First-principles data

When hcp lead [P63/mmc] (hcp (A3) input geometry) is calculated with HSE12s, the electronic DOS in a window of about ±0.2 eV centered on the Fermi energy is 0.480 states/eV per atom and the mean carrier speed at the Fermi energy is 13.26 10⁵ m/s.

We ran SCAN on Al3InNSb3 [R3m] and found that its electronic DOS in a window of about ±0.2 eV centered on the Fermi energy is 0.306 states/eV per atom.

We ran r2SCAN+SOC on Ta2TiW3 [P-3m1] and found that its electronic DOS in a window of about ±0.2 eV centered on the Fermi energy is 1.035 states/eV per atom.

We ran vdW-DF3-opt1 on YPd2Cd [P63/mmc] (at 9 GPa) and found that its electronic DOS in a window of about ±0.2 eV centered on the Fermi energy is 0.469 states/eV per atom.

We ran HSE03 on AuC2Hf4S [P-6m2] and found that its electronic DOS in a window of about ±0.2 eV centered on the Fermi energy is 0.442 states/eV per atom.

We ran r²SCAN on PdTi2W [P4/mmm] and found that its electronic DOS in a window of about ±0.2 eV centered on the Fermi energy is 0.671 states/eV per atom, its mean carrier speed at the Fermi energy is 3.823 10⁵ m/s, its orientationally averaged unscreened plasma frequency is 4.648 eV, its intraband plasma frequency ωp (E ∥ ab) is 5.107 eV, its unscreened plasma frequency along c is 3.554 eV and its directionally averaged resistivity–mean free path product is 11.06 10⁻¹⁶ Ω m².

We ran HSE06 on platinum [Fm-3m] (under biaxial strain of +2.25% in the (111) plane, other dimensions fixed) and found that its electronic DOS in a window of about ±0.2 eV centered on the Fermi energy is 1.415 states/eV per atom and its mean carrier speed at the Fermi energy is 4.979 10⁵ m/s.

We ran r²SCAN on FeIrMnSn [Pmmm] and found that its electronic DOS in a window of about ±0.2 eV centered on the Fermi energy is 0.472 states/eV per atom, its mean carrier speed at the Fermi energy is 4.304 10⁵ m/s, its spin polarisation near the Fermi level is -40.82 %, its G_Hill is 70.11 GPa, its Hill Young's modulus EH is 184.0 GPa and its maximum site-projected spin moment is 3.721 μ_B.